Simulation summary

Within r2SCAN+rVV10, a Si atom (bonded to 3 H and Si, and to O of the surface) of intact adsorbed Si2H6 on clean monoclinic ZrO2(-111) surface (adsorbed at an areal density of 0.75/nm²) (remark: at best metastable, as a reacted form is lower) is found to have a shortest bond length Si-H of 1.49 Å, a longest bond length Si-H of 1.64 Å, a bond length Si-Si of 2.40 Å, a bond length Si-O (to the surface) of 1.72 Å and a height above the adsorbate-free surface's top heavy atom of 1.2 Å.